DFT results

formula; space group; functional; mass density [g cm⁻³]; E_hull (compound itself excluded from the hull) [meV atom⁻¹]; energy of cohesion [eV per atom]; N(EF) [per eV per atom]
Zn2RbSb2; #139; r2SCAN+rVV10; 5.42; -8; 2.29; 0.20